| Crystal | System | Functional | Remark | Peak photoabsorption cross section in the single-peaked O K-edge spectrum [Mb] |
|---|---|---|---|---|
| InGaZnO4 (amorphous, low density, 5.53 g/cm³) | O atom (of a hydroxyl; neighbours Zn at 2.12 Å (which has 4 O), In at 2.17 Å (5 O), In at 2.21 Å (6 O); H at 0.986 Å; 0.99 Å from the defect) at interstitial H (charge +1; as a hydroxyl; nearest metals In at 2.5 Å, Zn at 2.6 Å, In at 2.6 Å, Zn at 2.7 Å and Ga at 2.9 Å), broadening of 1 eV, energy axis shifted so the ZnO peak matches experiment | LAK with a full core hole on r²SCAN geometries | not checked against measurements; a learned potential made the glass; includes a lasting rearrangement of the glass | 1.23 |